| Crystal | Symmetry | System | Functional | Remark | Result |
|---|---|---|---|---|---|
| cluster of 2 Pd atoms on the bare monoclinic HfO2(-111) surface | - | best structure from the search, no reaction with the substrate | rev-vdW-DF2 | the same calculation in r2SCAN+rVV10 missed its lab check | binding energy per atom against isolated adatoms (positive if bound) 0.14 eV; energy to detach one atom as an isolated adatom 0.29 eV; energy per atom relative to the bulk metal 1.83 eV; binding energy per atom against free atoms (positive if bound) 2.20 eV |
| Ta solute at the (21-31) twin boundary in hexagonal close-packed Ru | - | area per solute atom of 0.93 nm² | r2SCAN meta-GGA | not checked against measurements; the host has moments that may be an artifact | free-surface segregation energy from a substitutional site in bulk Ru (negative if bound) (solute at its most stable site on either fracture surface) -0.54 eV |
| (111)-oriented bixbyite In2O3 hydroxylated to 3.4 bridging OH per nm² and then covered with 2.3 adsorbed HF per nm² | - | reaction HF(g) → HF(surface, split or whole), simulation cell with a 1.78 nm² cross-section parallel to the surface | HSE06//r2SCAN+rVV10 | not checked against measurements; a rebuilt layer, which a real surface needn't reach | mean reaction energy (from zero up to this coverage) -1.37 eV; mean reaction energy (from 1.1 per nm² up to this coverage) -1.31 eV |
| reduced-density amorphous InGaZnO4 (ρ = 5.24 g cm⁻³) | - | random O atom, undefected | r2SCAN with half a core hole | such values missed their lab check; a learned potential made the glass | onset of the O K-edge absorption (where the cross-section reaches 0.25 Mb, with 1 eV broadening, calibrated to ZnO's measured peak, mean over 32 sites) 532.11 eV; onset of the O K-edge absorption (where the cross-section reaches 0.25 Mb, with 1 eV broadening, calibrated to ZnO's measured peak, lowest of 32 sites) 531.25 eV; onset of the O K-edge absorption (where the cross-section reaches 0.25 Mb, with 1 eV broadening, calibrated to ZnO's measured peak, highest of 32 sites) 533.30 eV; scatter (1σ) of the onset of the O K-edge absorption (over 32 sites) 0.63 eV; onset of the O K-edge absorption (where the cross-section reaches 0.25 Mb, with 1 eV broadening, calibrated to ZnO's measured peak, mean over the 3 sites where it's bonded to 2 Ga and 1 Zn) 532.94 eV; onset of the O K-edge absorption (where the cross-section reaches 0.25 Mb, with 1 eV broadening, calibrated to ZnO's measured peak, mean over the 3 sites where it's bonded to 2 In and 2 Zn) 531.57 eV |
| the reaction Me-amd* + CH3CH2OH* → HMe-amd* + CH3CH2O* on Cu(111) | - | HMe-amd: N,N'-dimethylacetamidine, Me-amd: N,N'-dimethylacetamidinate | harmonic transition-state theory on optB88-vdW//rev-vdW-DF2 | the same calculation in rev-vdW-DF2 missed its lab check on barriers | log10 of the forward rate constant in s⁻¹ (200 °C, per site at unit coverages) 12.3; log10 of the forward rate constant in s⁻¹ (300 °C, per site at unit coverages) 12.1; log10 of the forward rate constant in s⁻¹ (400 °C, per site at unit coverages) 11.9; log10 of the backward rate constant in s⁻¹ (300 °C, per site at unit coverages) 11.8 |
| gaseous VBr3 | - | name: vanadium tribromide | binary-encounter-Bethe (BEB) theory on Hartree-Fock orbitals with an ωB97M-V threshold | not checked against measurements; its ionization threshold is unsure; Hartree-Fock's electronic state may differ from DFT's | electron-impact ionization rate coefficient (Maxwellian electrons, kT = 2 eV) 3.7e-16 m³/s; electron-impact ionization rate coefficient (Maxwellian electrons, kT = 3 eV) 3.3e-15 m³/s; electron-impact ionization rate coefficient (Maxwellian electrons, kT = 5 eV) 2.2e-14 m³/s; electron-impact ionization rate coefficient (Maxwellian electrons, kT = 10 eV) 1.1e-13 m³/s |
| Si(NHSiH3)(NH2)2-NHSiH3 + H3PO4 reaction in water (Si–N bond breaking, silicon nitride cluster model) | - | 3 extra explicit H2O, [etchant] = 1 M, associative pathway | ωB97M-V/SMD//B3LYP-D4 | this method missed its lab check; probably overstates the barrier, as another protonated group would leave first; ωB97M-V's Si-N barriers are far below those from measured etch rates | gas-phase electronic part of the Gibbs energy barrier at 25 °C 96.5 kJ/mol; continuum solvation part of the Gibbs energy barrier at 25 °C -41.1 kJ/mol; zero-point part of the Gibbs energy barrier at 25 °C -8.4 kJ/mol; thermal enthalpy part of the Gibbs energy barrier at 25 °C -6.3 kJ/mol; entropic (-TΔS) part of the Gibbs energy barrier at 25 °C 13.4 kJ/mol |
| isolated slab with 4 metal-atom layers built from bulk P42/nmc ZrO2 in the (001) orientation | - | 3.6 x 3.6 x 5.2 Å reference cell for hkl, uncovered surfaces | r2SCAN+rVV10 | not checked against measurements | mean bond length of O bound to 2 cations (at the surface) 2.03 Å; mean Bader charge of O bound to 2 cations (at the surface) -1.27 e; mean bond length of O bound to 4 cations (at the surface) 2.26 Å; mean Bader charge of O bound to 4 cations (at the surface) -1.34 e |
| bare molybdenum(110) | - | reaction Ru(EtCp)2 → Ru(EtCp)* + EtCp* (Ru(EtCp)2 = bis(ethylcyclopentadienyl)ruthenium) at a full inhibitor layer of butylphosphonic acid (bound by BuPO3H2 → PC4H10O3* + ½ H2; 5.9 per nm²), less one molecule per cell,, cell footprint 1.54 nm² | optB88-vdW//r2SCAN+rVV10 | not checked against measurements; a surface atom is drawn up, over an unknown barrier; from a constrained structure, not a true saddle; its electronic state is in doubt; the reference layer relaxed to a lower form | transition-state energy (relative to the separated reactants) 7.97 eV; activation barrier (from the adsorbed state) 8.83 eV; shift of the transition-state energy by the inhibitor (inhibited less uninhibited surface, each at its best site) 10.15 eV |
| diamond cubic Si | Fd-3m | antimony-vacancy complex (Sb_Si–Va_Si), net magnetization 1 μB (q = 0), 0 μB (q = -1), metastable geometry for q = 0 | HSE06 hybrid DFT | the spin is unsure; may be a broken-symmetry spin state; it has rearranged away from the named sites; a lower electronic state was found; such energies were too low in their lab check | vertical photoionization energy (electron release from charge -1) 0.62 eV; vertical emission energy if radiative (hole capture at charge -1) 0.52 eV |
| amorphous Si3N4 with 4.3 NH2 and 4.3 NH per nm² | - | trimethylamine adsorbed, 1.16 nm² cell, gas at 10 Pa | transition-state theory on optB88-vdW//r2SCAN+rVV10 | not checked against measurements; one patch of a glass that a learned potential made; the slab has a lower form | log10 of the equilibrium fractional coverage by the intact molecule, ignoring reactions (250 °C) -6.1 |
| SiI on δ-Ni2Si(100), Ni-terminated, in the b < a < c axis setting | - | - | rev-vdW-DF2 | this method missed its lab check; a bond is so stretched that an adsorbate may be little more than its pieces | formation energy (against SiH4(g), HI(g) and H2(g)) -2.13 eV |
| polar orthorhombic (Pca21) HfO2 with Ti on 6.25% of the cation sites | - | (001) film at -2% biaxial strain, one quasi-random Hf30Ti2O64 cell, lowest unconstrained path found for polarization reversal in 32 formula units | r2SCAN+rVV10 | not checked against measurements; the path passes a structure below both polar states | switching barrier 31.9 meV per formula unit |
| gas-phase reaction InCl2(OEt) → InCl2(OH) + C2H4 | - | - | transition-state theory on r2SCAN-D4//PBE0-D3(BJ) | not checked against measurements | log10 of the high-pressure rate constant in s⁻¹ (200 °C) -11.3; log10 of the high-pressure rate constant in s⁻¹ (300 °C) -6.9; log10 of the high-pressure rate constant in s⁻¹ (400 °C) -3.8 |
| NiAl | Pm-3m | step (edge ∥ [011]) on the (100) surface (Al termination), unreconstructed, one layer high, from the vicinal (3 -1 1) surface with terraces 6.1 Å wide, third lowest-energy edge termination in PBEsol at midway chemical potentials, whose least coordinated atom is Al with 4 neighbours, with 1 more Al atom per period than the crystal and its terraces would have | RPBE on rescaled PBEsol geometries | the same calculation in r2SCAN+rVV10 missed its lab check | step formation energy per period (chemical potentials midway between the pure elements' limits) 1207 meV; step formation energy per length (chemical potentials midway between the pure elements' limits) 292.8 meV/Å; step formation energy per period (Ni-rich, at pure Ni's chemical potential) 1851 meV; step formation energy per period (Al-rich, at pure Al's chemical potential) 563 meV |
| bare TiN(100) | - | tetrakis(dimethylamido)zirconium adsorbed on a full inhibitor layer of bis(dimethylamino)dimethylsilane (bound by SiMe2(NMe2)2 → SiC4H12N* + C2H6N*; 1.1 per nm²), less one molecule per cell,, 1.78 nm² cell | rev-vdW-DF2//r2SCAN+rVV10 | not checked against measurements; its electronic state is in doubt | molecular adsorption energy (negative if bound) -2.71 eV |